| crystal | case | method | remark | result |
|---|---|---|---|---|
| dried amorphous SiO2, with strained, exposed Si and 1.4 free OH per nm² | Mo(CO)6 adsorbed, 1.45 nm² cell, gas at 10 Pa | transition-state theory on optB88-vdW//r2SCAN+rVV10 | not checked against measurements; one patch of a glass that a learned potential made; the slab has a lower form | log10 θeq of the intact molecule at 250 °C, neglecting reactions -6.1 |
| bare Cu(111) surface | bis(ethylcyclopentadienyl)ruthenium adsorbed on a full inhibitor layer of butylamine (bound by BuNH2 → C4H10N* + ½ H2; 6.1 per nm²), less one molecule per cell,, at a gas pressure of 10 Pa, in a 1.48 nm² simulation cell | transition-state theory on r2SCAN+rVV10 | not checked against measurements; with estimated vibrations | log10 θeq of the intact molecule at 250 °C, neglecting reactions -8.1 |
| bare Pt(111) surface | MoO2Cl2 adsorbed on a full inhibitor layer of acetylacetone (enol) (bound by Hacac → C5H7O2* + ½ H2; 2.4 per nm²), less one molecule per cell,, at a gas pressure of 10 Pa, in a 1.67 nm² simulation cell | transition-state theory on optB88-vdW//r2SCAN+rVV10 | not checked against measurements; with estimated vibrations | log10 θeq of the intact molecule at 400 °C, neglecting reactions -1.8 |
| bare Ru(0001) surface | Hf(NO3)4 adsorbed on a full inhibitor layer of acetic acid (bound by AcOH → C2H3O2* + ½ H2; 7.6 per nm²), at a gas pressure of 10 Pa, in a 1.57 nm² simulation cell | transition-state theory on rev-vdW-DF2//r2SCAN+rVV10 | not checked against measurements; the adsorbed precursor is ionized, so this holds only at about one per cell; with estimated vibrations | log10 θeq of the intact molecule at 250 °C, neglecting reactions -6.6 |
| bare W(110) surface | MoO2Cl2 adsorbed on a full inhibitor layer of (dimethylamino)trimethylsilane (bound by SiMe3(NMe2) → SiC5H14N* + ½ H2; 2.0 per nm²), less one molecule per cell,, at a gas pressure of 10 Pa, in a 1.48 nm² simulation cell | transition-state theory on r2SCAN+rVV10 | not checked against measurements; the adsorbed precursor has a lower state, perhaps behind a barrier; with estimated vibrations | log10 θeq of the intact molecule at 400 °C, neglecting reactions 0.0 |
| amorphous HfO2 surface with an OH density of 6.7 nm⁻² | tricarbonyl(trimethylenemethane)ruthenium adsorbed on a full inhibitor layer of ethanol (bound by EtOH + OH* → C2H5O* + H2O; 5.9 per nm²), less one molecule per cell,, at a gas pressure of 10 Pa, in a 1.19 nm² simulation cell | transition-state theory on r2SCAN+rVV10 | not checked against measurements; one patch of a glass that a learned potential made; with estimated vibrations | log10 θeq of the intact molecule at 250 °C, neglecting reactions -8.0 |
| Cu2O(100) surface bearing 5.6 bridging OH groups per nm², representing the native oxide of copper | HfCl4 adsorbed on a full inhibitor layer of butylphosphonic acid (bound by BuPO3H2 + OH* → PC4H10O3* + H2O; 5.6 per nm²), less one molecule per cell,, at a gas pressure of 10 Pa, in a 1.43 nm² simulation cell | transition-state theory on rev-vdW-DF2//r2SCAN+rVV10 | not checked against measurements; the adsorbed precursor has a lower state, perhaps behind a barrier; the reference layer relaxed to a lower form; with estimated vibrations | log10 θeq of the intact molecule at 250 °C, neglecting reactions -9.3 |
| amorphous Si3N4 surface with 4.3 NH2 nm⁻² and 4.3 NH nm⁻² | (cyclopentadienyl)tris(dimethylamido)hafnium adsorbed on a full inhibitor layer of methanesulfonic acid (bound by MeSO3H + NH2* → CH3SO3* + NH3; 3.4 per nm²), less one molecule per cell,, at a gas pressure of 10 Pa, in a 1.16 nm² simulation cell | transition-state theory on rev-vdW-DF2//r2SCAN+rVV10 | not checked against measurements; one patch of a glass that a learned potential made; the slab has a lower form; with estimated vibrations | log10 θeq of the intact molecule at 250 °C, neglecting reactions -7.9 |
| monoclinic ZrO2(-111), hydroxylated (4.5 bridging OH per nm²) | tetrakis(ethylmethylamido)hafnium adsorbed, at a gas pressure of 10 Pa, in a 1.33 nm² simulation cell | transition-state theory on rev-vdW-DF2//r2SCAN+rVV10 | not checked against measurements; includes a rearrangement of the surface | log10 θeq of the intact molecule at 250 °C, neglecting reactions -5.7 |
| bare Mo(110) surface | MoO2Cl2 adsorbed on a full inhibitor layer of ethanethiol (bound by EtSH → C2H5S* + ½ H2; 5.9 per nm²), at a gas pressure of 10 Pa, in a 1.54 nm² simulation cell | transition-state theory on optB88-vdW//r2SCAN+rVV10 | not checked against measurements; it binds more strongly between the inhibitors; the adsorbed precursor is ionized, so this holds only at about one per cell; with estimated vibrations | log10 θeq of the intact molecule at 400 °C, neglecting reactions -4.0 |
| amorphous TiO2 surface with an OH density of 4.1 nm⁻² | (1-ethyl-1,4-cyclohexadiene)(ethylbenzene)ruthenium adsorbed, at a gas pressure of 10 Pa, in a 1.46 nm² simulation cell | transition-state theory on HSE06-D3(BJ)//r2SCAN+rVV10 | not checked against measurements; crowded by its periodic images; one patch of a glass that a learned potential made | log10 θeq of the intact molecule at 250 °C, neglecting reactions -0.1 |
| amorphous Al2O3 surface with an OH density of 7.2 nm⁻² | tetrakis(dimethylamido)molybdenum adsorbed on a full inhibitor layer of (dimethylamino)trimethylsilane (bound by SiMe3(NMe2) + H* → SiC3H9* + C2H7N; 2.7 per nm²), at a gas pressure of 10 Pa, in a 1.11 nm² simulation cell | transition-state theory on HSE06-D3(BJ)//r2SCAN+rVV10 | not checked against measurements; one patch of a glass that a learned potential made; the slab has a lower form; with estimated vibrations | log10 θeq of the intact molecule at 250 °C, neglecting reactions -8.4 |
| wurtzite CoO(0001) with 5.7 bridging OH per nm² (a model of cobalt's native oxide) | bis(ethylcyclopentadienyl)ruthenium adsorbed on a full inhibitor layer of butanethiol (bound by BuSH + OH* → C4H9S* + H2O; 5.7 per nm²), 1.40 nm² cell, gas at 10 Pa | transition-state theory on r2SCAN+rVV10 | not checked against measurements; with estimated vibrations | log10 θeq of the intact molecule at 250 °C, neglecting reactions -10.2 |
| pristine TiN(100) | tetrakis(dimethylamido)zirconium adsorbed on a full inhibitor layer of butanethiol (bound by BuSH → C4H9S* + ½ H2; 5.6 per nm²), less one molecule per cell,, at a gas pressure of 10 Pa, in a 1.78 nm² simulation cell | transition-state theory on optB88-vdW//r2SCAN+rVV10 | not checked against measurements; its electronic state is in doubt; the reference layer relaxed to a lower form; with estimated vibrations | log10 θeq of the intact molecule at 250 °C, neglecting reactions -7.8 |
| amorphous Ta2O5 with 4.7 OH per nm² | HfCl4 adsorbed on a full inhibitor layer of acetic acid (bound by AcOH + OH* → C2H3O2* + H2O; 3.9 per nm²), 1.27 nm² cell, gas at 10 Pa | transition-state theory on ωB97M-V//r2SCAN+rVV10 | not checked against measurements; one patch of a glass that a learned potential made; the slab has a lower form; with estimated vibrations | log10 θeq of the intact molecule at 250 °C, neglecting reactions 0.0 |